Calculated properties

Task: estimate the GGA-PBE result for a slab cut parallel to the (11-20) plane of CdS (cadmium sulphide) (about 8 Å thick).
Answer: electron affinity 4.06 eV

Q: What does HSEsol give for a sheet of SnSSe (P63mc) (1 layer) (remark: doubtful)?
A: The electron affinity is 5.27 eV.

Task: estimate the PBE+rVV10L result for a slab cut parallel to the (11-20) plane of SrMg2CO (about 8 Å thick (on the ordered crystal's own axes), with Pb for the outermost Sr).
Answer: electron affinity 3.40 eV

Q: What does DFT-LDA give for a nanosheet of monoclinic ordered Hf0.8Ti0.2Se2 (C2/m) (2 layers)?
A: The electron affinity is 5.57 eV.